At the r2SCAN on HSE06 geometries level, Hf on Si's site next to interstitial O in alpha-quartz SiO2 (P3221) (charge +2, spin 1, about C1 symmetry, nucleus: O with 2 Si at 1.62 Å, 2.78 Å from the atom with the most spin) (remark: in a test radical the isotropic part was over 25% off the all-electron value) shows a ¹⁷O isotropic hyperfine coupling constant of -4.65 MHz and an axial component of the ¹⁷O hyperfine tensor, (A∥ − A_iso)/2 of -2.05 MHz.